Computed values

[r2SCAN] interstitial O at the coincidence interface of B20 CoSi(001) with bcc Ta(110), most stable interstitial site, one solute atom per 1.15 nm², matched at 6:15 surface cells, rotated by 1°, Ta strained by 2.7% and -3.2% (remark: not checked against measurements; an idealized interface, with no sites tried inside the Ta; may not be fully relaxed; the host has moments that may be an artifact; the interface was relaxed in a higher electronic state): energy change on segregation from an interstitial site in bulk CoSi (negative if energetically favourable) = -5.10 eV
[RPBE] interstitial C at the coincidence interface of B20 CoSi(001) with Ti(0001), one solute per 1.15 nm² of interface, lattice-matched at 6:15 surface cells with a 0° twist, mismatch strain of 3.4% and -0.5% taken up by Ti (remark: not checked against measurements; an idealized interface, with no sites tried inside the Ti; the partner has distorted; the interface was relaxed in a higher electronic state): energy of the solute at its most stable segregation site minus that at an interstitial site in bulk CoSi = -4.93 eV
[RPBE] interstitial C at the coincidence interface of B20 CoSi(001) with O-terminated α-quartz SiO2(0001), A = 1.54 nm² per solute, coincidence lattice of 8:7 surface meshes, azimuthal rotation 0°, SiO2 strained by 2.9% and 1.8% (remark: not checked against measurements; an idealized interface, with no sites tried inside the SiO2; the partner has distorted; the host has moments that may be an artifact; the interface was relaxed in a higher electronic state): energy of the solute at its most stable segregation site minus that at an interstitial site in bulk CoSi = -3.67 eV
[RPBE] interstitial N at the coincidence interface of B20 CoSi(001) with Ta-terminated WC-type TaN(0001), A = 1.54 nm² per solute, coincidence lattice of 8:21 surface meshes, azimuthal rotation 0°, TaN strained by -0.5% and -1.5% (remark: not checked against measurements; an idealized interface, with no sites tried inside the TaN; the interface was relaxed in a higher electronic state): energy of the solute at its most stable segregation site minus that at an interstitial site in bulk CoSi = -3.59 eV
[r2SCAN] interstitial C at the coincidence interface of B20 CoSi(001) with Ru(0001), site: most stable interstitial, area per solute: 0.96 nm², matched surface cells: 5:15, rotation: 11.6°, Ru strain: 2.5% and -1.4% (remark: not checked against measurements; an idealized interface, with no sites tried inside the Ru; the host has moments that may be an artifact; the interface was relaxed in a higher electronic state): energy change on segregation from an interstitial site in bulk CoSi (negative if energetically favourable) = -3.33 eV
[r2SCAN] interstitial H at the coincidence interface of B20 CoSi(001) with N-terminated TiN(111), one solute atom per 1.15 nm², matched at 6:15 surface cells, rotated by 0°, TiN strained by 1.5% and -2.4% (remark: not checked against measurements; an idealized interface, with no sites tried inside the TiN; may not be fully relaxed; the host has moments that may be an artifact; the interface was relaxed in a higher electronic state): energy of the solute at its most stable segregation site minus that at an interstitial site in bulk CoSi = -0.85 eV